According to WC, potassium trifluoroargentate(II) (KAgF₃) (Pm-3m, cubic) has a density of states within about 0.4 eV of the Fermi level of 0.266 states/eV per atom.